CuAl2AsS2 (No. 119) was studied in N12 (remark: doubtful), where its one-third of the trace of the high-frequency dielectric tensor equals 6.842 and its direction-averaged n(0) equals 2.616. Within PBEsol, Ti2AlN (P63/mmc) (-0.5% biaxial strain in the (0001) plane) is found to have a lowest optical-branch frequency at the BZ center (negative for an imaginary mode) of 106.0 cm-1. Ba2HFI2 (No. 115) was studied in optB88-vdW (remark: doubtful), where its direction-averaged hole mass mh (harmonic mean) equals 2.056 m0. RbKCdO2 (No. 107) was studied in PET-MAD-S 1.6 (machine-learned potential), where its V/N equals 22.6 Å^3/atom. Within BLYP, Sr2LuAsO6 (No. 225) is found to have a total (electronic + ionic) dielectric constant of 37.6. Within r2SCAN, La4Sc (No. 166) (pressurized to 2 GPa) is found to have a V/N of 32.0 Å^3/atom. ordered Al0.5Ga0.5SiO3 (No. 157) was studied in r2SCAN, where its total (electronic + ionic) dielectric constant equals 7.4. Within r2SCAN, Rh2PtAl3 (No. 123) is found to have a unit cell dimension a of 3.056 Å, a lattice parameter c of 8.748 Å, a mass density of 9.792 g/cm³, an average distance from each atom to its closest neighbor of 2.595 Å and a mean Pt–neighbor distance (8 nearest neighbors) of 2.630 Å. CsKCd2OSe2 (No. 8) was studied in PBEsol, where its one-third of the trace of the high-frequency dielectric tensor equals 5.206 and its direction-averaged n(0) equals 2.282. Within PBEsol, TiHf2Ga (No. 123) is found to have a V/N of 18.1 Å^3/atom. Al3B4N7 (No. 160) (pressurized to 5 GPa) was studied in r2SCAN, where its unit cell dimension a equals 2.791 Å, its lattice parameter c equals 48.02 Å, its mass density equals 3.417 g/cm³, its average distance from each atom to its closest neighbor equals 1.611 Å, its minimum distance from Al to its nearest neighbors equals 1.776 Å and its largest Al–ligand distance in the first coordination shell equals 1.863 Å. Within PBEsol, MgZn5Se6 (No. 156) is found to have a formation energy of -0.75 eV/atom.